First-principles data

| Compound | Symmetry | Case | Functional | Result |
|---|---|---|---|---|
| Zr2NbC2 | #12 | - | a learned potential, on slabs that it relaxed and DFT didn't | mean surface energy γ of the equilibrium morphology (slabs relaxed by ML force field, not by DFT) 2.43 J/m²; area fraction of the dominant facet family in the Wulff shape (MLIP-relaxed slabs, no DFT relaxation) 27 %; flatness of the Wulff polyhedron based on surface slabs relaxed only with a machine-learned force field 1.026; equilibrium morphology elongation (slabs optimised with an ML potential, not with DFT) 1.1; sphericity Ψ of the Wulff construction from slabs optimized with a machine-learned interatomic potential and not with DFT 0.89 |
| Ca2SnO4 | Pbam | - | a learned potential, on slabs that it relaxed and DFT didn't | mean surface energy γ of the equilibrium morphology (slabs relaxed by ML force field, not by DFT) 1.28 J/m²; area fraction of the dominant facet family in the Wulff shape (MLIP-relaxed slabs, no DFT relaxation) 39 %; flatness of the Wulff polyhedron based on surface slabs relaxed only with a machine-learned force field 1.054; equilibrium morphology elongation (slabs optimised with an ML potential, not with DFT) 1.45; sphericity Ψ of the Wulff construction from slabs optimized with a machine-learned interatomic potential and not with DFT 0.90 |
| SrAu2O4 | #88 | face: (0 0 1) | a learned potential, on slabs that it relaxed and DFT didn't | mean surface energy γ of the equilibrium morphology (slabs relaxed by ML force field, not by DFT) 1.66 J/m²; area fraction of the dominant facet family in the Wulff shape (MLIP-relaxed slabs, no DFT relaxation) 40 %; flatness of the Wulff polyhedron based on surface slabs relaxed only with a machine-learned force field 1; equilibrium morphology elongation (slabs optimised with an ML potential, not with DFT) 1.26; sphericity Ψ of the Wulff construction from slabs optimized with a machine-learned interatomic potential and not with DFT 0.94; proportion of the equilibrium habit covered by {001} faces, based on MLP-relaxed slabs without DFT re-relaxation 0.00 % |
| RbBS3 | #14 | - | a learned potential, on slabs that it relaxed and DFT didn't | mean surface energy γ of the equilibrium morphology (slabs relaxed by ML force field, not by DFT) 0.273 J/m²; area fraction of the dominant facet family in the Wulff shape (MLIP-relaxed slabs, no DFT relaxation) 38 %; flatness of the Wulff polyhedron based on surface slabs relaxed only with a machine-learned force field 1.02; equilibrium morphology elongation (slabs optimised with an ML potential, not with DFT) 1.7; sphericity Ψ of the Wulff construction from slabs optimized with a machine-learned interatomic potential and not with DFT 0.90 |
| β′-MoO3 | - | - | a learned potential, on slabs that it relaxed and DFT didn't | mean surface energy γ of the equilibrium morphology (slabs relaxed by ML force field, not by DFT) 0.51 J/m²; area fraction of the dominant facet family in the Wulff shape (MLIP-relaxed slabs, no DFT relaxation) 30 %; flatness of the Wulff polyhedron based on surface slabs relaxed only with a machine-learned force field 1.11; equilibrium morphology elongation (slabs optimised with an ML potential, not with DFT) 1.04; sphericity Ψ of the Wulff construction from slabs optimized with a machine-learned interatomic potential and not with DFT 0.85 |
| CsSc3Te4 | #194 | - | a learned potential, on slabs that it relaxed and DFT didn't | mean surface energy γ of the equilibrium morphology (slabs relaxed by ML force field, not by DFT) 0.58 J/m²; area fraction of the dominant facet family in the Wulff shape (MLIP-relaxed slabs, no DFT relaxation) 31 %; flatness of the Wulff polyhedron based on surface slabs relaxed only with a machine-learned force field 1.282; equilibrium morphology elongation (slabs optimised with an ML potential, not with DFT) 1; sphericity Ψ of the Wulff construction from slabs optimized with a machine-learned interatomic potential and not with DFT 0.94 |
| InSn2S4 | #11 | - | a learned potential, on slabs that it relaxed and DFT didn't | mean surface energy γ of the equilibrium morphology (slabs relaxed by ML force field, not by DFT) 0.42 J/m²; area fraction of the dominant facet family in the Wulff shape (MLIP-relaxed slabs, no DFT relaxation) 27 %; flatness of the Wulff polyhedron based on surface slabs relaxed only with a machine-learned force field 1.183; equilibrium morphology elongation (slabs optimised with an ML potential, not with DFT) 1.16; sphericity Ψ of the Wulff construction from slabs optimized with a machine-learned interatomic potential and not with DFT 0.92 |
| Ba2LaBiO6 | C2/m | - | a learned potential, on slabs that it relaxed and DFT didn't | mean surface energy γ of the equilibrium morphology (slabs relaxed by ML force field, not by DFT) 1.06 J/m²; area fraction of the dominant facet family in the Wulff shape (MLIP-relaxed slabs, no DFT relaxation) 28 %; flatness of the Wulff polyhedron based on surface slabs relaxed only with a machine-learned force field 1.01; equilibrium morphology elongation (slabs optimised with an ML potential, not with DFT) 1.08; sphericity Ψ of the Wulff construction from slabs optimized with a machine-learned interatomic potential and not with DFT 0.94 |
| Ti3MoB4 | #38 | - | a learned potential, on slabs that it relaxed and DFT didn't | mean surface energy γ of the equilibrium morphology (slabs relaxed by ML force field, not by DFT) 3.49 J/m²; area fraction of the dominant facet family in the Wulff shape (MLIP-relaxed slabs, no DFT relaxation) 36 %; flatness of the Wulff polyhedron based on surface slabs relaxed only with a machine-learned force field 1.049; equilibrium morphology elongation (slabs optimised with an ML potential, not with DFT) 1.04; sphericity Ψ of the Wulff construction from slabs optimized with a machine-learned interatomic potential and not with DFT 0.96 |
| KSnO(AsO4) | Pna21 | - | a learned potential, on slabs that it relaxed and DFT didn't | mean surface energy γ of the equilibrium morphology (slabs relaxed by ML force field, not by DFT) 1.05 J/m²; area fraction of the dominant facet family in the Wulff shape (MLIP-relaxed slabs, no DFT relaxation) 44 %; flatness of the Wulff polyhedron based on surface slabs relaxed only with a machine-learned force field 1.11; equilibrium morphology elongation (slabs optimised with an ML potential, not with DFT) 1.01; sphericity Ψ of the Wulff construction from slabs optimized with a machine-learned interatomic potential and not with DFT 0.909 |
| orthorhombic Y2TiO5 | - | - | a learned potential, on slabs that it relaxed and DFT didn't | mean surface energy γ of the equilibrium morphology (slabs relaxed by ML force field, not by DFT) 1.17 J/m²; area fraction of the dominant facet family in the Wulff shape (MLIP-relaxed slabs, no DFT relaxation) 52 %; flatness of the Wulff polyhedron based on surface slabs relaxed only with a machine-learned force field 1.23; equilibrium morphology elongation (slabs optimised with an ML potential, not with DFT) 1.067; sphericity Ψ of the Wulff construction from slabs optimized with a machine-learned interatomic potential and not with DFT 0.87 |
| La2Mn3FeSi4 | #115 | - | a learned potential, on slabs that it relaxed and DFT didn't | mean surface energy γ of the equilibrium morphology (slabs relaxed by ML force field, not by DFT) 1.647 J/m²; area fraction of the dominant facet family in the Wulff shape (MLIP-relaxed slabs, no DFT relaxation) 47 %; flatness of the Wulff polyhedron based on surface slabs relaxed only with a machine-learned force field 1.21; equilibrium morphology elongation (slabs optimised with an ML potential, not with DFT) 1; sphericity Ψ of the Wulff construction from slabs optimized with a machine-learned interatomic potential and not with DFT 0.95 |